Calculated properties

r²SCAN+rVV10 run on fluorinated α-phase Al2O3(0001) with 10.2 F per square nanometre, ligand transfer F* + Zn(CH3)2 → CH3* + ZnF(CH3), which hands CH3 to a top Al atom (originally bonded to 2 O and 2 F), 1.37 nm² cell (remark: the starting site has a lower form) finished: interatomic C-Al distance in the activated complex (bond made by the reaction) = 1.99 Å, interatomic Zn-F distance in the activated complex (bond made by the reaction) = 1.90 Å, r(Zn-C) at the TS, bond broken = 2.52 Å, r(F-Al) at the TS, bond broken = 1.79 Å, lower bound on the imaginary-mode wavenumber of the transition state = 28 cm⁻¹